Simulation summary

With DFT-PBEsol, we obtain for AuF6Rb2Rh (Fm-3m) (lattice fixed to that of Rb2AgRhF6) a computed band gap Eg of 0.6 eV.
With DFT (LDA), we obtain for AsB5P2Sb2 (P1) (P1 ordered phase, 44% dissimilar pairs) a computed band gap Eg of 0.9 eV.
Calculations on HgMgSe3Zn (P63mc) (pressure: 6 GPa) with DSH yield a computed band gap Eg of 1.7 eV.
Calculations on Br4Ge (I-42m) (pressure: 4.5 GPa) with r²SCAN+D3(BJ)-ATM yield a computed band gap Eg of 2.7 eV.
Calculations on NiAuAgIn2 (P3m1) (-3% uniaxial strain along [11-20]) with DFT-HSE06 yield a computed band gap Eg of 0.0 eV.
Calculations on BeZnHgSe3 (Cm) with B3LYP yield a computed band gap Eg of 2.1 eV.
Calculations on Ni2Si2Zr (I4/mmm) (biaxially strained by -1% in the (001) plane) with DFT-HSE06 yield a computed band gap Eg of 0.0 eV.
With CAM-B3LYP, we obtain for C22H18N4O6S2 (P21/c) (+0.5% strain applied along the [100] axis) (remark: doubtful: the k-mesh, or the interpolation on it, may be too coarse) a computed band gap Eg of 4.5 eV.
With DFT-HSE06, we obtain for Ca2Ga2O5 (Ima2) (biaxially strained by -1% in the (001) plane) a computed band gap Eg of 4.1 eV.
Calculations on HfO4Ti (Cmmm) (lattice fixed to that of HfGeO4) with WC yield a computed band gap Eg of 2.2 eV. Experimentally, HfO4Ti (orthorhombic, Pbcn) has an optical gap of 3.42 eV (film, as deposited, indirect allowed transition, XPS Hf:Ti 0.48:0.52, optical absorption).
With LAK, we obtain for Si2Sn (Pmna) (+3% strain applied along the [010] axis) a computed band gap Eg of 0.0 eV.
Calculations on Sr2AlNbO6 (Fm-3m) with AM05 yield a computed band gap Eg of 3.0 eV.